* PdNi₄ in C2/m: DFT (PBEsol) electronic density of states near the Fermi level (within about 0.2 eV) 1.663 states/eV per atom, spin polarisation near the Fermi level -80.03 %, maximum spin magnetic moment on a single atom 0.669 μB
* hexagonal Ni₃Sn, at 4 GPa: LAK electronic density of states near the Fermi level (within about 0.2 eV) 0.564 states/eV per atom
* NaGaBi in C2/m, +2.4% shear strain between [100] and [010]: r2SCAN meta-GGA electronic density of states near the Fermi level (within about 0.2 eV) 0.069 states/eV per atom, energy difference ΔE with respect to the unstrained lattice 0.192 meV/atom
* hexagonal tungsten carbide: PBEsol+SOC electronic density of states near the Fermi level (within about 0.2 eV) 0.154 states/eV per atom